DFT results

crystal  space group  system  theory  E_f [eV per atom]
Rb2NaTlF6  Fm-3m, #225  -  hybrid DFT (HSE06)  -2.53
Li2ZnS2  P3m1, #156  -  DFT (r2SCAN)  -1.26
potassium tetrachloromanganate(II) (K2MnCl4)  I-42m, #121  -  r2SCAN+U  -1.91
Ba2Co2O5  P-1, #2  -  r2SCAN+U  -2.04
LuZnScTe4  C2/m, #12  -  r2SCAN+rVV10  -1.15
CsCoO2  C2, #5  -  r2SCAN+U  -1.29
Rb2PtBr4  P4/mmm, #123  -  r2SCAN+rVV10  -1.28
Y2MgVO6  P21/c, #14  -  r2SCAN+U  -3.38
Ba5IrCdPb  Fmmm, #69  -  DFT (r2SCAN)  -0.41
H5P3O10  P1, #1  NM calculation  r2SCAN+rVV10  -1.78
La4Co4O11  P1, #1  -  r2SCAN+U  -2.55
RbFe2SbO5  P2/c  -  r2SCAN+U  -1.64